Crystal, Symmetry, System, Theory, Remark, Result, experiment
CuAl2-type FeGe2, -, at 6 GPa, MACE-MPA-0 (machine-learned potential), without LO-TO splitting, highest phonon wavenumber at q = 0 (without LO–TO splitting) 285 1/cm, -
BaSnF6, #166, -, DFT (PBEsol), -, lowest zone-center optical phonon frequency (negative if imaginary) -41.49 1/cm, -
BeO, P42/mnm, -, DFT (PBEsol), doubtful: two programs disagree under PBEsol, mean linear thermal expansivity at 300 K 4.294 ppm/°C; Grüneisen parameter at 300 K 0.860, "BeO (P63mc): linear thermal expansion coefficient 7.5 10⁻⁶/K (100% pure), Grüneisen parameter 1.27"
Ta4Zr2C3, #156, -, r2SCAN-L, doubtful: it includes the strain energy of another functional's geometry, heat of formation -0.63 eV/atom, -
InGa5Te3Se3, #8, -2% uniaxial deformation along [010], r2SCAN+D3(BJ), -, "calculated direct gap Eg,dir 1.504 eV", -
Sb4Te4I3Cl, #8, -, r2SCAN+D3(BJ), -, average of the 3 shortest interatomic distances from the Te site 2.976 angstrom, -
YScF6, Fm-3m, -, r2SCAN+D3(BJ)-ATM, -, εs 6.5, -
L10 VPt, -, +2% biaxial (001) strain at constant perpendicular cell length, PET-OMat-S (machine-learned potential), -, energy difference ΔE with respect to the unstrained lattice 17.46 meV per atom; avg. in-plane stress (+ = tension) 9.525 GPa, -
ordered Mg0.75Cd0.25O, #65, -, PET-OMat-S (machine-learned potential), -, "Voigt–Reuss–Hill shear modulus 84.41 GPa; VRH-averaged elastic modulus E 211.8 GPa; VRH Poisson's ratio 0.255; longitudinal sound velocity vl (polycrystalline) 7.299 km/s; speed of sound (shear waves, polycrystal) 4.188 km/s; Debye temperature from elastic constants 627.5 K", -
In5AlN3P3, #156, -, HSE12s, -, "elastic modulus C33 198.8 GPa; elastic modulus C44 36.22 GPa; VRH Poisson's ratio 0.310; empirically predicted hardness HV 6.592 GPa; longitudinal sound velocity vl (polycrystalline) 5.464 km/s; speed of sound (shear waves, polycrystal) 2.865 km/s", -
Cd3Zn2SeTe4, #119, -, DFT-LDA, without LO-TO splitting, highest phonon wavenumber at q = 0 (without LO–TO splitting) 214 1/cm, -
Zn2Pb3S3Se2, #166, -, r2SCAN meta-GGA, -, volume per atom 23.2 Å³/atom, -